Task: estimate the rev-vdW-DF2 result for HfSSe (No. 156) (uniaxial strain ε = +0.75% along [1-100]) (remark: without LO-TO splitting).
Answer: highest Γ-point phonon frequency 300 cm^-1

Task: estimate the PBEsol result for SnSi<sub>3</sub>CGe<sub>3</sub> (No. 8) (+0.75% isotropic strain within the (010) plane).
Answer: average DOS within approximately ±0.2 eV of the Fermi level 0.187 states/eV per atom, strain energy per atom 1.009 meV per atom and average of the two in-plane principal stresses (tension taken as positive) 1.151 GPa

Q: What does PBEsol give for Li<sub>8</sub>PbO<sub>6</sub> (No. 148) (strained +4.5% in shear between [1-100] and [0001]) (remark: without LO-TO splitting)?
A: The highest Γ-point phonon frequency is 627 cm^-1.

Task: estimate the PBEsol result for ScAgOSe (I41md) (on the lattice of GdAgOSe).
Answer: calculated bandgap 0.8 eV

In the lab, AlAs (F-43m) shows a smallest direct gap of 2.95 eV (zincblende, 300 K).
Q: What does r2SCAN give for zinc blende AlAs (No. 216)?
A: The calculated smallest valence-to-conduction band gap at the same k-point is 2.617 eV.

Task: estimate the PBE result for ordered Ge<sub>2.5</sub>Sn<sub>0.5</sub>N<sub>4</sub> (No. 6).
Answer: electron effective mass m* 0.20 m_0

Task: estimate the PBE result for InAuH2O4 (Pm).
Answer: average DOS within approximately ±0.2 eV of the Fermi level 0.301 states/eV per atom

Task: estimate the optB88-vdW result for W<sub>2</sub>MoSi<sub>6</sub> (No. 21) (under uniaxial strain of -1.5% in the [001] direction, other dimensions fixed).
Answer: lowest zone-centre optic mode frequency (negative when imaginary) 149.1 cm^-1